Simulation summary

Task: estimate the GW (G0W0@r2SCAN) result for α-CdSO4 (Pmn2_1, orthorhombic).
Answer: calculated energy gap 6.41 eV

Q: What does r²SCAN give for Li9Sn2Si (P3m1, trigonal)?
A: The calculated energy gap is 0.00 eV.

Q: What does HSE give for CoMnSe2 (I-42d, tetragonal)?
A: The calculated energy gap is 2.36 eV.

Task: estimate the r²SCAN result for KHgF3 (Pnma, orthorhombic).
Answer: calculated energy gap 1.60 eV